1. (101)-oriented alpha-cristobalite SiO2 with 4.9 Q3 Si-OH surface sites per nm², band of the bend of OH bonded to Si (the lower in wavenumber of 2 such; one mode per cell) at the reacting site after the step O-HfCl3* + iPrOH → O-HfCl2(OiPr)* + HCl (earlier: HfCl4 binds at O-H and loses Cl as HCl), cell area 1.6 nm²: DFT-PBEsol (remark: such values missed their lab check in r2SCAN+rVV10; another conformer than in r2SCAN+rVV10; the product may have lower forms) vibrational frequency in the harmonic approximation 873 cm-1